Calculated properties

CoSi2 in Fm-3m, randomly placed Si atoms on Co sites, 12.1 per 100 lattice sites, or 36% of the Co sites by LDA on PBEsol geometries (remark: a cell changed shape, which a film might not allow) → N(EF) 0.29 states/(eV atom)
IrSi in Pnma, free-standing 0.42 nm thick (101) film, 6 atomic layers, both faces Ir-terminated and cut 0.21 Å above the next Si layer by PBEsol on rescaled r2SCAN geometries (remark: partly reconstructed from the ideal cut) → N(EF) 0.472 states/(eV atom)
Ta in Im-3m, freestanding NW (wire axis ∥ [100], D = 0.46 nm), 3 atoms per unit cell by r2SCAN (remark: magnetic here, unlike the bulk, perhaps spuriously; functionals differ widely on its moments; another spin state competes) → N(EF) 0.865 states/(eV atom)
Al3Sc in Pm-3m, free-standing 0.95 nm diameter [110] nanowire, 24 atoms per repeat, as Al18Sc6 by PBEsol on rescaled r2SCAN geometries → N(EF) 0.479 states/(eV atom)
Ti in P63/mmc, randomly placed interstitial O atoms, 6.2 per 100 lattice sites by LDA on PBEsol geometries → N(EF) 0.91 states/(eV atom)
TiSi in Pnma, freestanding NW (wire axis ∥ [010], D = 0.85 nm), 14 atoms per unit cell, composition Ti7Si7 by r2SCAN (remark: magnetic here, unlike the bulk, perhaps spuriously) → N(EF) 0.612 states/(eV atom)
RuAl in Pm-3m, vacancies created by randomly removing Al atoms, Al-site fraction 12%, overall site fraction 6.1/100 by r2SCAN on PBEsol geometries (remark: run without spin, though such a defect may be magnetic) → N(EF) 0.82 states/(eV atom)
W80C20 (amorphous), melted and then quenched by LDA on PBEsol geometries (remark: a learned potential made the glass) → electronic density of states at the Fermi energy 0.57 states/(eV atom)
MoP in P-6m2, free-standing (0001) slab, 0.8 nm thick,, 5 atomic planes, Mo termination on each side, ordered Cl adsorption on the top surface at 5.5 atoms nm⁻² by PBEsol + non-self-consistent spin-orbit coupling on rescaled r2SCAN geometries → DOS(EF) normalised by the number of atoms in the conductor 1.05 states/(eV atom)
Cu in Fm-3m, free-standing (110) slab, 0.76 nm thick,, 6-atomic-layer slab, ordered N adsorption on the top side at a coverage of 5.5 × 10¹⁴ atoms/cm² by r2SCAN (remark: the adsorbed layer is unstable against desorbing as molecules) → DOS(EF) normalised by the number of atoms in the conductor 0.203 states/(eV atom)
Al3Hf (amorphous), melted and then quenched by PBEsol (remark: a learned potential made the glass) → electronic density of states at the Fermi energy 0.47 states/(eV atom), energy above the I4/mmm crystal 0.229 eV/atom
MoSi2 in I4/mmm, antisite disorder, long-range order parameter 0.76, where 1 is ordered and 0 random by LDA on PBEsol geometries (remark: run without spin, though such a defect may be magnetic) → N(EF) 0.30 states/(eV atom), energy per atom relative to the perfect crystal 0.293 eV per atom
TiC in Fm-3m, O randomly substituted for C, C-site fraction 6%, overall site fraction 2.9/100 by PBEsol → N(EF) 0.18 states/(eV atom)
RhSi in P2_13, freestanding NW (wire axis ∥ [110], D = 0.44 nm), 8 atoms per unit cell, composition Rh4Si4 by r2SCAN (remark: partly reconstructed from the ideal cut) → N(EF) 0.806 states/(eV atom)
TaC in Fm-3m, randomly placed H atoms on C sites, 5.8 per 100 lattice sites, or 12% of the C sites by LDA on PBEsol geometries → N(EF) 0.29 states/(eV atom)
TaN in Fm-3m, Si randomly substituted for Ta, Ta-site fraction 6%, overall site fraction 2.9/100 by r2SCAN on PBEsol geometries (remark: the perfect host distorts too) → N(EF) 0.29 states/(eV atom)
PtAl in P2_13, free-standing (110) slab, 1.03 nm thick,, 18-atomic-layer slab with two Al-terminated surfaces, each cleaved 0.65 Å above the underlying mixed Al–Pt layer by PBEsol on rescaled r2SCAN geometries → N(EF) 0.315 states/(eV atom)
TaP in I41md, free-standing 1.24 nm diameter [110] nanowire, 36 atoms per repeat, as Ta18P18 by PBEsol on rescaled r2SCAN geometries (remark: partly reconstructed from the ideal cut) → N(EF) 0.511 states/(eV atom)
RhAl in Pm-3m, free-standing (111) slab, 3.01 nm thick,, 35-atomic-layer slab with two Al-terminated surfaces by RPBE on rescaled r2SCAN geometries → N(EF) 0.252 states/(eV atom)
Ir in Fm-3m, free-standing (100) slab, 1.16 nm thick,, 6-atomic-layer slab, ordered H adsorption on the top side at a coverage of 6.7 × 10¹⁴ atoms/cm² by PBEsol + non-self-consistent spin-orbit coupling on rescaled r2SCAN geometries → DOS(EF) normalised by the number of atoms in the conductor 0.996 states/(eV atom)
CoAl in Pm-3m, freestanding NW (wire axis ∥ [100], D = 1.74 nm), 60 atoms per unit cell, composition Al30Co30 by RPBE on rescaled PBEsol geometries (remark: another spin state competes) → N(EF) 0.507 states/(eV atom)
NiAl in Pm-3m, chemical (antisite) disorder, S_LRO = 0.51, versus 1 for the ordered crystal and 0 for random site occupancy by PBEsol (remark: a cell changed shape, which a film might not allow) → N(EF) 0.44 states/(eV atom), energy per atom relative to the perfect crystal 0.226 eV per atom
Au in Fm-3m, freestanding NW (wire axis ∥ [110], D = 1.33 nm), 23 atoms per unit cell by RPBE on rescaled r2SCAN geometries → N(EF) 0.292 states/(eV atom)
Co in P6_3/mmc, freestanding NW (wire axis ∥ [2-1-10], D = 0.61 nm), 7 atoms per unit cell by PBEsol (remark: a lower magnetic state may have been missed) → N(EF) 1.59 states/(eV atom)